amorphous In-Zn oxide (In:Zn = 1:5), O atom (of a hydroxyl; neighbours Zn at 1.94 Å (which has 4 O), Zn at 1.97 Å (4 O), Zn at 2.40 Å (4 O); H at 1.014 Å; 1.01 Å from the defect) at interstitial H (charge +1; as a hydroxyl; nearest metals Zn at 2.3 Å, Zn at 2.4 Å, Zn at 2.5 Å, Zn at 2.6 Å and Zn at 3.1 Å)
functional: r²SCAN ΔSCF
remark: a learned potential made the glass; without the cell's charged background, about 0.2 eV higher per unit of positive charge
core-level O 1s binding-energy shift (relative to its element's mean in the defect-free film): 1.19 eV

amorphous In-Ga-O with In:Ga = 1:5, O atom (neighbours Ga at 1.83 Å (which has 4 O), Ga at 1.95 Å (5 O), In at 2.07 Å (4 O); 2.74 Å from the defect) at an O vacancy (charge +2; the missing O was bonded to 1 In and 2 Ga; nearest metals Ga at 2.2 Å, Ga at 2.4 Å, Ga at 2.8 Å, Ga at 2.8 Å and In at 2.9 Å)
functional: LAK ΔSCF on r²SCAN geometries
remark: not checked against measurements; a learned potential made the glass; without the cell's charged background, about 0.2 eV higher per unit of positive charge
core-level O 1s binding-energy shift (relative to its element's mean in the defect-free film): 0.45 eV